Calculated properties

Calculations on Ac2MnInO6 (C2/m) with r2SCAN+U yield an energy above the convex hull of 37 meV atom⁻¹, a crystal density of 8.66 g/cm³ and a formation enthalpy with spin-orbit coupling of -2.908 eV atom⁻¹.